DFT results

Au₃La₃Sb₄ [I-43d] by r2SCAN's bands fitted to HSE06's (with spin-orbit coupling) → bandgap of the input band structure (HSE06 with SOC) 0.77 eV
N₃Sc₂Zr [Immm], (1 0 3) facet by DFT (PBEsol) → surface energy 1.47 J/m2
NNdNiSi [P4/nmm] by DFT (PBEsol) (remark: 4f moments left out) → magnetization M 0.00 μB per atom
Hf3Co2In3 [P-62m] by r2SCAN meta-GGA → G 69 GPa, modulus of elasticity in tension 175 GPa
AsTe [Fm-3m] by linear response in PBEsol → electron-phonon mass enhancement parameter λ 0.89
Ga₃Sr₃Zn₂ [Cmcm] by r2SCAN meta-GGA → G 22 GPa, modulus of elasticity in tension 54 GPa
Cu2ZnGeTe3S [Cm] by r2SCANh → calculated smallest direct gap 0.68 eV, mass density 5.71 g/cm^3
Ag2SiO3 [Cmc21] by r2SCAN meta-GGA → bulk modulus B0 84 GPa